hydroxylated monoclinic HfO₂ (1̄11) facet with 2.3 terminal OH and 2.3 μ-OH groups per nm², surface O atom (bonded to H and Hf, and to Si of the adsorbate; donating an H bond to Br; 0.1 Å above the adsorbate-free surface's top heavy atom) beside reacted SiBr4 (split into Br3Si (on Hf and O) and Br (on Hf)), adsorbate coverage of 0.76 per nm² | r2SCAN ΔSCF on r2SCAN+rVV10 geometries (remark: its lab check passed, but had no case like this; other products may be lower) | core-level O 1s binding energy (from the vacuum level of the adsorbate-free surface, calibrated to one measured line): 537.65 eV | core-level O 1s binding-energy shift (relative to the substrate's own line): 2.44 eV | initial-state part of the O 1s shift (relative to the substrate's own line): 1.48 eV | final-state (screening) part of the O 1s shift (relative to the substrate's own line): 0.96 eV
a-SiO₂ (4.1 OH/nm²), O atom (in BHO; bonded to H and B; accepting an H bond from O, donating an H bond to O) of the adsorbed product of the step O-H* + O-B(OH)2* → (O)2B(OH)* + H2O (earlier: BCl3 binds at O-H and loses Cl as HCl, then H2O replaces the grafted group's Cl with OH, releasing HCl (twice)), adsorbate coverage of 0.69 per nm² | r2SCAN ΔSCF on r2SCAN+rVV10 geometries (remark: its lab check passed, but had no case like this; one small patch, and a learned potential made the glass; the surface is metastable, as it has a lower form; the product may have lower forms) | core-level O 1s binding energy (from the vacuum level of the adsorbate-free surface, calibrated to one measured line): 538.85 eV | core-level O 1s binding-energy shift (relative to the substrate's own line): 0.64 eV | initial-state part of the O 1s shift (relative to the substrate's own line): 0.01 eV | final-state (screening) part of the O 1s shift (relative to the substrate's own line): 0.63 eV
hydroxylated α-Al2O3(0001), with 15.3 bridging OH per nm², surface O atom (bonded to H and 2 Al, and to Zr of the adsorbate; donating 2 H bonds to O; level with the adsorbate-free surface's top heavy atom) beside the adsorbed product of the step O-H* + Zr(NEtMe)4 → O-Zr(NEtMe)3* + HNEtMe, coverage 0.73 per nm² | PBEsol ΔSCF on r2SCAN+rVV10 geometries (remark: its lab check passed, but had no case like this; the product may have lower forms) | core-level O 1s binding energy (from the vacuum level of the adsorbate-free surface, calibrated to one measured line): 535.54 eV | core-level O 1s binding-energy shift (relative to the substrate's own line): 1.20 eV
Cu(111) (clean surface), O atom (bonded to C and Ti, and to Cu of the surface; one of 3 alike) of intact adsorbed Ti(OiPr)4, adsorbate coverage of 0.67 per nm² | RPBE ΔSCF on r2SCAN+rVV10 geometries (remark: its lab check passed, but had no case like this) | core-level O 1s binding energy (from the Fermi level, calibrated to one measured line): 531.60 eV
clean anatase-TiO₂(101) slab, surface O atom (bonded to 2 Ti, and to C of the adsorbate; 0.2 Å above the adsorbate-free surface's top heavy atom) beside intact adsorbed hexafluoroacetylacetone (enol), adsorbate coverage of 0.86 per nm² | r2SCAN ΔSCF on r2SCAN+rVV10 geometries (remark: its lab check passed, but had no case like this; at best metastable, as a reacted form is lower) | core-level O 1s binding energy (from the vacuum level of the adsorbate-free surface, calibrated to one measured line): 536.96 eV | core-level O 1s binding-energy shift (relative to the substrate's own line): 1.37 eV | initial-state part of the O 1s shift (relative to the substrate's own line): 0.56 eV | final-state (screening) part of the O 1s shift (relative to the substrate's own line): 0.81 eV
hydroxylated wurtzite ZnO(0001), with 5.6 bridging OH per nm², surface O atom (bonded to H and Zn; accepting an H bond from O; 0.7 Å above the adsorbate-free surface's top heavy atom) beside reacted H2O2 (split into HO2 (on Zn) and H (on O)), coverage 0.92 per nm² | r2SCAN ΔSCF on r2SCAN+rVV10 geometries (remark: the slab has an unscreened polarization field; the slab's own field lowers the top's lines by roughly 0.2 eV against the substrate's; other products may be lower) | core-level O 1s binding energy (from the vacuum level of the adsorbate-free surface, calibrated to one measured line): 534.23 eV | core-level O 1s binding-energy shift (relative to the substrate's own line): 0.96 eV | initial-state part of the O 1s shift (relative to the substrate's own line): -0.47 eV
bare Mo(110), O atom (bonded to C and Si, and to Mo of the surface; one of 2 alike) of intact adsorbed SiPh(OMe)3, coverage 0.65 per nm² | RPBE ΔSCF on r2SCAN+rVV10 geometries (remark: its lab check passed, but had no case like this) | core-level O 1s binding energy (from the Fermi level, calibrated to one measured line): 533.22 eV
a-InGaZnO₄ (6.9 OH/nm²), O atom (in a molecule with no bond to the surface; bonded to C; one of 6 alike) of intact adsorbed Mo(CO)6, adsorbate coverage of 0.86 per nm² | HSE06 ΔSCF on r2SCAN+rVV10 geometries (remark: its lab check passed, but had no case like this; one small patch, and a learned potential made the glass; the surface is metastable, as it has a lower form) | core-level O 1s binding energy (from the vacuum level of the adsorbate-free surface, calibrated to one measured line): 538.74 eV | core-level O 1s binding-energy shift (relative to the substrate's own line): 4.21 eV
bare β-Ga2O3(010), surface O atom (bonded to 2 Ga, and to Ga of the adsorbate; 0.3 Å above the adsorbate-free surface's top heavy atom) beside reacted GaMe3 (split into C2H6Ga (on O) and CH3 (on Ga)), coverage 0.73 per nm² | PBEsol ΔSCF on r2SCAN+rVV10 geometries (remark: its lab check passed, but had no case like this; the surface is metastable, as it has a lower form; other products may be lower) | core-level O 1s binding energy (from the vacuum level of the adsorbate-free surface, calibrated to one measured line): 537.31 eV | core-level O 1s binding-energy shift (relative to the substrate's own line): 0.88 eV
bare monoclinic ZrO2(-111), O atom (in C9H21O3Ti; bonded to C and Ti) of reacted Ti(OiPr)4 (split into C9H21O3Ti (on O and Zr) and C3H7O (on Zr)), coverage 0.56 per nm² | PBEsol ΔSCF on r2SCAN+rVV10 geometries (remark: its lab check passed, but had no case like this; other products may be lower) | core-level O 1s binding energy (from the vacuum level of the adsorbate-free surface, calibrated to one measured line): 536.64 eV | core-level O 1s binding-energy shift (relative to the substrate's own line): 1.30 eV
F-terminated Si(100)-(2×1) (one F per dimer atom), O atom (bonded to 2 Si of the surface; one of 2 alike) of reacted RuO4 (split into O2Ru (on Si) and 2 × O (on Si)), adsorbate coverage of 0.85 per nm² | r2SCAN ΔSCF on r2SCAN+rVV10 geometries (remark: its lab check passed, but had no case like this; other products may be lower) | core-level O 1s binding energy (from the vacuum level of the adsorbate-free surface, calibrated to one measured line): 537.80 eV
hydroxylated bixbyite In₂O₃(111) surface with 3.4 bridging OH groups per nm², O atom (in C9H21O3Ti; bonded to C and Ti) of the adsorbed product of the step O-H* + Ti(OiPr)4 → O-Ti(OiPr)3* + iPrOH, adsorbate coverage of 0.56 per nm² | r2SCAN ΔSCF on r2SCAN+rVV10 geometries (remark: its lab check passed, but had no case like this; the product may have lower forms) | core-level O 1s binding energy (from the vacuum level of the adsorbate-free surface, calibrated to one measured line): 536.10 eV | core-level O 1s binding-energy shift (relative to the substrate's own line): 2.23 eV | initial-state part of the O 1s shift (relative to the substrate's own line): 1.26 eV | final-state (screening) part of the O 1s shift (relative to the substrate's own line): 0.97 eV